First-principles data

Calculations on the reaction of TaClF<sub>4</sub> with HCl to form TaCl<sub>2</sub>F<sub>3</sub> and HF in the gas phase with r2SCAN-D4//ωB97X-D3(BJ) (remark: the same calculation in ωB97M-V missed its lab check on transition metals' reaction enthalpies) yield a reaction enthalpy ΔH<sub>r</sub> (298 K) of 33.8 kJ/mol.
Calculations on the gas-phase abstraction Mo((CH3)3CN)2Cl2 + H → Mo(CH3C(CH2)(CH3)N)((CH3)3CN)Cl2 + H2 with PW6B95-D3(BJ)//ωB97X-D3(BJ) (remark: the same calculation in ωB97M-V missed its lab check on transition metals' reaction enthalpies; a species has a lower, rearranged form) yield a reaction enthalpy ΔH<sub>r</sub> (298 K) of -5.7 kJ/mol.
With PBE0-D3(BJ)//ωB97X-D3(BJ), we obtain for Ti(CH<sub>3</sub>)Cl<sub>3</sub> + SiCl<sub>2</sub> → Ti(SiCl<sub>3</sub>)(CH<sub>3</sub>)Cl<sub>2</sub> (insertion, gas phase) (remark: the same calculation in ωB97M-V missed its lab check on transition metals' reaction enthalpies) a reaction enthalpy ΔH<sub>r</sub> (298 K) of -69.3 kJ/mol.
Calculations on the protolysis of Al(CH<sub>3</sub>CH(CH<sub>3</sub>)O)(CH<sub>3</sub>)F by HF in the gas phase, giving Al(CH<sub>3</sub>CH(CH<sub>3</sub>)O)F<sub>2</sub> and CH<sub>4</sub> with ωB97M-V//ωB97X-D3(BJ) yield a reaction enthalpy ΔH<sub>r</sub> (298 K) of -165.0 kJ/mol, a Gibbs free energy of the products relative to the reactants at 100 °C and 1 bar of -161.8 kJ/mol, a Gibbs free energy of the products relative to the reactants at 200 °C and 1 bar of -160.9 kJ/mol, a Gibbs free energy of the products relative to the reactants at 300 °C and 1 bar of -159.9 kJ/mol and a Gibbs free energy of the products relative to the reactants at 400 °C and 1 bar of -158.7 kJ/mol.
With PW6B95-D3(BJ)//ωB97X-D3(BJ), we obtain for the ligand redistribution MoBr<sub>4</sub>(g) + AlI<sub>3</sub>(g) → MoBr<sub>3</sub>I(g) + AlBrI<sub>2</sub>(g) (remark: not checked against measurements) a reaction enthalpy ΔH<sub>r</sub> (298 K) of -10.6 kJ/mol.
Calculations on the gas-phase oxygen transfer Ir(EtCp)(CO) + N2O → IrO(EtCp)(CO) + N2 with ωB97M-V//ωB97X-D3(BJ) (remark: this method missed its lab check on transition metals' reaction enthalpies; strong spin-orbit coupling is left out) yield a reaction enthalpy ΔH<sub>r</sub> (298 K) of -247.7 kJ/mol, a Gibbs free energy of the products relative to the reactants at 100 °C and 1 bar of -238.7 kJ/mol, a Gibbs free energy of the products relative to the reactants at 200 °C and 1 bar of -236.5 kJ/mol, a Gibbs free energy of the products relative to the reactants at 300 °C and 1 bar of -234.4 kJ/mol and a Gibbs free energy of the products relative to the reactants at 400 °C and 1 bar of -232.3 kJ/mol.
With PBE0-D3(BJ)//ωB97X-D3(BJ), we obtain for the gas-phase oxidative addition NbHCp2 + NH3 → NbH2(NH2)Cp2 (remark: the same calculation in ωB97M-V missed its lab check on transition metals' reaction enthalpies) a reaction enthalpy ΔH<sub>r</sub> (298 K) of -32.8 kJ/mol.
With ωB97M-V//ωB97X-D3(BJ), we obtain for the gas-phase abstraction Si(CH3)4 + F → Si(CH2)(CH3)3 + HF a reaction enthalpy ΔH<sub>r</sub> (298 K) of -135.7 kJ/mol, a Gibbs free energy of the products relative to the reactants at 100 °C and 1 bar of -153.4 kJ/mol, a Gibbs free energy of the products relative to the reactants at 200 °C and 1 bar of -157.9 kJ/mol, a Gibbs free energy of the products relative to the reactants at 300 °C and 1 bar of -162.4 kJ/mol and a Gibbs free energy of the products relative to the reactants at 400 °C and 1 bar of -166.9 kJ/mol.
Calculations on the gas-phase protolysis InCl3 + CH3CH(CH3)OH → In(CH3CH(CH3)O)Cl2 + HCl with ωB97M-V//ωB97X-D3(BJ) yield a reaction enthalpy ΔH<sub>r</sub> (298 K) of 73.1 kJ/mol, a Gibbs free energy of the products relative to the reactants at 100 °C and 1 bar of 83.3 kJ/mol, a Gibbs free energy of the products relative to the reactants at 200 °C and 1 bar of 86.7 kJ/mol, a Gibbs free energy of the products relative to the reactants at 300 °C and 1 bar of 90.1 kJ/mol and a Gibbs free energy of the products relative to the reactants at 400 °C and 1 bar of 93.4 kJ/mol.
With PW6B95-D3(BJ)//ωB97X-D3(BJ), we obtain for AlCl3 + PH3 → Al(PH2)Cl2 + HCl (gas-phase protonolysis) a reaction enthalpy ΔH<sub>r</sub> (298 K) of 97.7 kJ/mol.
Calculations on the reaction of SiCl(CH<sub>3</sub>)(OH)<sub>2</sub> with H<sub>2</sub>O to form SiCl(OH)<sub>3</sub> and CH<sub>4</sub> in the gas phase with ωB97M-V//ωB97X-D3(BJ) yield a reaction enthalpy ΔH<sub>r</sub> (298 K) of -102.7 kJ/mol, a Gibbs free energy of the products relative to the reactants at 100 °C and 1 bar of -95.5 kJ/mol, a Gibbs free energy of the products relative to the reactants at 200 °C and 1 bar of -93.4 kJ/mol, a Gibbs free energy of the products relative to the reactants at 300 °C and 1 bar of -91.1 kJ/mol and a Gibbs free energy of the products relative to the reactants at 400 °C and 1 bar of -88.8 kJ/mol.
With ωB97M-V//ωB97X-D3(BJ), we obtain for the formation of IrH(CH3O)Cl3 from IrCl3 and CH3OH by gas-phase oxidative addition (remark: this method missed its lab check on transition metals' reaction enthalpies; strong spin-orbit coupling is left out) a reaction enthalpy ΔH<sub>r</sub> (298 K) of -10.0 kJ/mol, a Gibbs free energy of the products relative to the reactants at 100 °C and 1 bar of 51.5 kJ/mol, a Gibbs free energy of the products relative to the reactants at 200 °C and 1 bar of 67.9 kJ/mol, a Gibbs free energy of the products relative to the reactants at 300 °C and 1 bar of 83.9 kJ/mol and a Gibbs free energy of the products relative to the reactants at 400 °C and 1 bar of 99.6 kJ/mol.